First-principles data

clean TiN(100), reaction MoO2Cl2 → MoO2Cl2* (between the inhibitors) at a full inhibitor layer of butanoic acid (bound by nPrCOOH → C4H7O2* + ½ H2; 5.6 per nm²), less one molecule per cell,, 1.78 nm² supercell, gas pressure 10 Pa by transition-state theory on rev-vdW-DF2//r²SCAN+rVV10 (remark: not checked against measurements; from a constrained structure, not a true saddle; the adsorbed precursor is ionized, so this holds only at about one per cell; the product can fall back, so it assumes a further step that takes 1 s; the top may be a constrained point on the way into the layer; with estimated vibrations) → log10 of the net rate per site in s⁻¹, ignoring competing reactions (250 °C) 0.3, log10 of the net rate per site in s⁻¹, ignoring competing reactions (400 °C) -3.1, log10 of the net rate per site in s⁻¹, ignoring competing reactions (550 °C) -5.3
a-HfO2 (6.7 OH/nm²), reaction HfCl4 → HfCl3* + Cl* at a full inhibitor layer of methanethiol (bound by MeSH + OH* → CH3S* + H2O; 3.3 per nm²), less one molecule per cell,, 1.19 nm² supercell, gas pressure 10 Pa by transition-state theory on HSE06-D3(BJ)//r²SCAN+rVV10 (remark: not checked against measurements; one patch of a glass that a learned potential made; with estimated vibrations) → log10 of the rate constant of the reaction from the adsorbed state in s⁻¹ (250 °C) 4.9
W(110)-(2×1)-O (0.5 ML, threefold hollow sites), reaction Hf(NMe2)4 → Hf(NMe2)3* + NMe2* (Hf(NMe2)4 = tetrakis(dimethylamido)hafnium) at a full inhibitor layer of butanethiol (bound by BuSH → C4H9S* + ½ H2; 5.3 per nm²), supercell area of 1.70 nm² by r²SCAN+rVV10 (remark: not checked against measurements; from a constrained structure, not a true saddle) → transition-state energy (relative to the separated reactants) 5.71 eV, activation barrier (from the adsorbed state) 6.35 eV
bare Ru(0001), reaction Ru(tmm)(CO)3 → Ru(tmm)(CO)2* + CO* (Ru(tmm)(CO)3 = tricarbonyl(trimethylenemethane)ruthenium) at a full inhibitor layer of (3-aminopropyl)triethoxysilane (bound by APTES → SiC9H22NO3* + ½ H2; 1.3 per nm²), less one molecule per cell,, 1.57 nm² cell by optB88-vdW//r²SCAN+rVV10 (remark: not checked against measurements) → reaction energy (from the separated reactants to the adsorbed products) -3.43 eV
Cl-terminated α-cristobalite SiO2(101) (4.9 Cl/nm²), reaction MoOCl4 → MoOCl4(Cl)* (in which the surface's Si-Cl bond parts, with what it took from the surface in brackets), 1.63 nm² supercell, gas pressure 10 Pa by transition-state theory on rev-vdW-DF2//r²SCAN+rVV10 (remark: this method missed its lab check on sticking probabilities) → Arrhenius activation energy of the reaction from the adsorbed state (250 °C) 1.31 eV, log10 of the rate constant of the reaction from the adsorbed state in s⁻¹ (250 °C) -1.3, log10 of the reverse rate constant in s⁻¹ (250 °C) 2.0, log10 of the forward rate per site in s⁻¹, ignoring the reverse reaction (250 °C) -11.1
Cu (111), bare, MoO2Cl2 adsorbed on a full inhibitor layer of butanethiol (bound by BuSH → C4H9S* + ½ H2; 6.1 per nm²), less one molecule per cell,, supercell area of 1.48 nm² by transition-state theory on optB88-vdW//r²SCAN+rVV10 (remark: not checked against measurements; the inhibitors move aside, over an unknown barrier; with estimated vibrations) → log10 of the rate constant of molecular desorption in s⁻¹ (400 °C) 10.9, log10 of the rate constant of molecular desorption in s⁻¹ (550 °C) 12.1